DFT results

At the RPBE-D3//r²SCAN+rVV10 level, N2O adsorbed on Si(100)-(2×1), with one OH and one H on each dimer, and every OH on the same side of the row (coverage 0.85 per nm², reacted: split into N2 (unbound) and O (on Si), 1 N-O bond opened) (remark: not checked against measurements; other products may be lower) shows a reactive adsorption energy from the gas (negative if exothermic) of -4.40 eV.